| crystal | system | theory | remark | result |
|---|---|---|---|---|
| amorphous In-Ga-Zn-O (In:Ga:Zn = 10:1:1) | O atom (bonded to 4 In at 2.11 to 2.39 Å), quenched sample no. 1, free of defects | LAK on r2SCAN geometries | such values missed their lab check; a learned potential made the glass | ¹⁷O quadrupole coupling C_Q (eQV_zz/h) 3.08 MHz |
| amorphous In-Ga-Zn oxide (In:Ga:Zn = 1:2:1) | O atom (bonded to 1 In, 2 Ga and 1 Zn; 2.93 Å from the defect) at interstitial H (charge -1; as H on metal; nearest metals Ga at 1.6 Å, Zn at 2.1 Å, Ga at 2.7 Å, Ga at 3.1 Å and Ga at 3.2 Å) | HSE06 on r2SCAN geometries | such values missed their lab check; a learned potential made the glass; usually not the lowest form at this charge; includes a lasting rearrangement of the glass | ¹⁷O quadrupole coupling C_Q (eQV_zz/h) -2.76 MHz |
| amorphous In-Ga-Zn oxide (In:Ga:Zn = 2:1:2) | O atom (bonded to 2 In, 1 Ga and 1 Zn at 1.82 to 2.36 Å), defect-free, quenched sample 2 | HSE06 on r2SCAN geometries | such values missed their lab check; a learned potential made the glass | ¹⁷O quadrupole coupling C_Q (eQV_zz/h) 2.68 MHz |
| a-InGaZnO4 cooled at a rate of 3 × 10¹² K/s | O atom (bonded to 1 In, 1 Ga and 2 Zn; 2.64 Å from the defect) at an O vacancy holding one H (charge -1; as H on metal; the missing O was bonded to 2 Ga and 2 Zn; nearest metals Zn at 1.3 Å, Zn at 1.6 Å, Ga at 2.3 Å, In at 2.8 Å and Ga at 3.2 Å) | r²SCAN | such values missed their lab check; a learned potential made the glass; it may ionize in a larger cell; metals trap two of the electrons, and in HSE06 such forms are almost never as stable as charge +1 | ¹⁷O quadrupole coupling C_Q (eQV_zz/h) -2.98 MHz; quadrupolar asymmetry 0.24 |
| amorphous In-Ga-Zn-O (In:Ga:Zn = 5:1:6) | O atom (bonded to 2 In and 2 Zn at 1.99 to 2.29 Å), quenched sample no. 1, free of defects | r²SCAN | such values missed their lab check; a learned potential made the glass | ¹⁷O quadrupole coupling C_Q (eQV_zz/h) -2.67 MHz; quadrupolar asymmetry 0.46 |
| a-In2O3 | O atom (bonded to 3 In at 2.04 to 2.14 Å), quenched sample no. 2, free of defects | r²SCAN | such values missed their lab check; a learned potential made the glass | ¹⁷O quadrupole coupling C_Q (eQV_zz/h) 5.60 MHz; quadrupolar asymmetry 0.25 |
| amorphous In-Ga-Zn-O (In:Ga:Zn = 1:1:2) | O atom (bonded to 3 In and 1 Zn; 3.44 Å from the defect) at interstitial H (charge +1; as a hydroxyl; nearest metals Zn at 2.4 Å, Zn at 2.6 Å, Zn at 2.9 Å, In at 2.9 Å and In at 3.4 Å) | HSE06 on r2SCAN geometries | such values missed their lab check; a learned potential made the glass | ¹⁷O quadrupole coupling C_Q (eQV_zz/h) 1.60 MHz |
| amorphous In-Ga-Zn-O (In:Ga:Zn = 3:1:2) | O atom (bonded to 2 In, 1 Ga and 1 Zn; 3.68 Å from the defect) at interstitial H (charge +1; as a hydroxyl; nearest metals In at 2.6 Å, In at 2.6 Å, In at 2.7 Å, Ga at 2.8 Å and Ga at 2.9 Å) | LAK on r2SCAN geometries | such values missed their lab check; a learned potential made the glass | ¹⁷O quadrupole coupling C_Q (eQV_zz/h) 2.54 MHz |
| amorphous In-Ga-Zn-O (In:Ga:Zn = 2:1:1) | O atom (bonded to 3 In and 1 Ga; 3.60 Å from the defect) at interstitial H (charge +1; as a hydroxyl; nearest metals Zn at 2.5 Å, Ga at 2.5 Å, In at 2.6 Å, Ga at 2.7 Å and In at 2.8 Å) | LAK on r2SCAN geometries | such values missed their lab check; a learned potential made the glass | ¹⁷O quadrupole coupling C_Q (eQV_zz/h) -2.44 MHz |
| a-Ga2O3 | O atom (bonded to 3 Ga; 2.60 Å from the defect) at an O vacancy (charge +2; the missing O was bonded to 3 Ga; nearest metals Ga at 2.0 Å, Ga at 2.1 Å, Ga at 2.7 Å, Ga at 3.0 Å and Ga at 3.0 Å) | r²SCAN | such values missed their lab check; a learned potential made the glass | ¹⁷O quadrupole coupling C_Q (eQV_zz/h) 4.29 MHz; quadrupolar asymmetry 0.59 |
| amorphous In-Ga-Zn oxide (In:Ga:Zn = 5:1:3) | O atom (bonded to 3 In and 1 Zn at 1.93 to 2.22 Å), defect-free, quenched sample 2 | r2SCAN with semicore states | such values missed their lab check; a learned potential made the glass | ¹⁷O quadrupole coupling C_Q (eQV_zz/h) 1.20 MHz |
| amorphous In-Ga oxide (In:Ga = 3:1) | O atom (bonded to 2 In and 2 Ga; to 1 In and 2 Ga without the defect; 2.70 Å from the defect) at an O vacancy holding one H (charge +1; as H on metal; the missing O was bonded to 3 In and 1 Ga; nearest metals Ga at 1.8 Å, In at 2.3 Å, In at 2.4 Å, In at 2.8 Å and In at 3.7 Å) | HSE06 on r2SCAN geometries | such values missed their lab check; a learned potential made the glass | ¹⁷O quadrupole coupling C_Q (eQV_zz/h) -4.14 MHz |
| amorphous In-Ga-Zn oxide (In:Ga:Zn = 2:3:1) | O atom (bonded to 3 Ga; 2.53 Å from the defect) at an O vacancy holding one H (charge -1; as H on metal; the missing O was bonded to 1 In and 2 Ga; nearest metals Ga at 1.6 Å, Ga at 2.2 Å, In at 2.5 Å, Ga at 2.7 Å and Ga at 3.5 Å) | r²SCAN | such values missed their lab check; a learned potential made the glass; it may ionize in a larger cell; metals trap two of the electrons, and in HSE06 such forms are almost never as stable as charge +1 | ¹⁷O quadrupole coupling C_Q (eQV_zz/h) 4.52 MHz; quadrupolar asymmetry 0.55 |
| amorphous In-Ga-Zn-O (In:Ga:Zn = 1:3:2) | O atom (bonded to 2 Ga and 1 Zn; 3.08 Å from the defect) at an O vacancy holding one H (charge -1; as H on metal; the missing O was bonded to 3 Ga; nearest metals Ga at 1.6 Å, Ga at 1.8 Å, Ga at 2.1 Å, Ga at 3.4 Å and Ga at 3.6 Å) | HSE06 on r2SCAN geometries | such values missed their lab check; a learned potential made the glass; metals trap two of the electrons, and in HSE06 such forms are almost never as stable as charge +1 | ¹⁷O quadrupole coupling C_Q (eQV_zz/h) 6.09 MHz |
| amorphous In-Ga-Zn-O (In:Ga:Zn = 2:1:3) | O atom (bonded to 1 In, 1 Ga and 2 Zn; 3.18 Å from the defect) at an O vacancy holding one H (charge -1; as H on metal; the missing O was bonded to 2 In and 1 Zn; nearest metals Zn at 1.8 Å, In at 2.1 Å, In at 2.3 Å, In at 3.3 Å and In at 3.4 Å) | LAK on r2SCAN geometries | such values missed their lab check; a learned potential made the glass; metals trap two of the electrons, and in HSE06 such forms are almost never as stable as charge +1; includes a lasting rearrangement of the glass | ¹⁷O quadrupole coupling C_Q (eQV_zz/h) -1.50 MHz |
| amorphous In-Ga-Zn-O (In:Ga:Zn = 1:1:4) | O atom (bonded to 1 Ga and 3 Zn; 3.97 Å from the defect) at an O vacancy holding one H (charge +1; as H on metal; the missing O was bonded to 4 Zn; nearest metals Zn at 1.9 Å, Zn at 2.1 Å, Zn at 2.4 Å, Zn at 2.8 Å and Zn at 2.9 Å) | r²SCAN | such values missed their lab check; a learned potential made the glass | ¹⁷O quadrupole coupling C_Q (eQV_zz/h) -1.32 MHz; quadrupolar asymmetry 0.68 |